Calculated properties

formula & symmetry & case & theory & remark & result \\
\hline
NiTl2OsO6 & Fm-3m & Cr substituting for Ni, 1 in 4 & SCAN+rVV10 & not the ground state; doubtful: the moment doesn't fit the electron count, so bands are partly filled on this k-mesh & calculated E$_{gap}$ (HOMO-LUMO) 0.000 eV \\
Hf2ZrCo4Si4 & Immm & - & vdW-DF-cx & - & DOS within ~0.4 eV of E$_{F}$ 0.674 states/eV per atom \\
Re2SSeTe2 & P-1, No. 2 & nanosheet, N = 3 layers & mBEEF & - & calculated VBM–CBM gap 0.94 eV \\
CoPt$_{7}$ & #225 & cobalt-site copper (Cu$_{\mathrm{Co}}$), sublattice concentration 1/4 & DFT (r2SCAN) & doubtful & DOS within ~0.4 eV of E$_{F}$ 1.005 states/eV per atom; spin polarisation near the Fermi level -11.76 %; net spin magnetisation per cell 12.62 Bohr magnetons \\
Nb$_{3}$Si$_{2}$ & #127 & - & SevenNet-l3i5 (machine-learned potential) & - & V/N 16.1 Å³/atom \\
hexagonal Gd$_{2}$O$_{2}$S & - & (10$\bar{1}$1) surface plane, film thickness 8.9 Å & DFT (r2SCAN) & - & largest single-site spin moment (m$_{max}$) 6.926 Bohr magnetons \\
Se18S8I & P1 & far pair & HSE06+D3(BJ) & doubtful & calculated widest band gap in the vicinity of the Fermi level 0.903 eV \\
KMgBi & #129 & neutral argon interstitial defect (Ar$_{\mathrm{i}}$), 24-atom cell, μ$_{i}$ = μ$_{i}$(pure element) & LAK & doubtful: it includes the strain energy of another functional's geometry & energy of formation 1.17 eV \\
MgRh3B & Pm-3m & - & DFT (r2SCAN) & - & DOS within ~0.4 eV of E$_{F}$ 0.734 states/eV per atom \\
Ti6Sn2O & Fm-3m & (111) surface, 19.1 Å film & hybrid DFT (HSE06) & - & DOS within ~0.2 eV of E$_{F}$ 0.771 states/eV per atom \\
Au$_{3}$Al$_{2}$ & #166 & - & r²SCAN+D4 & - & DOS within ~0.2 eV of E$_{F}$ 0.292 states/eV per atom \\
Gd3YSc4O12 & Pm & - & SCAN+rVV10 & - & magnetic moment 1.05 μ_B/atom \\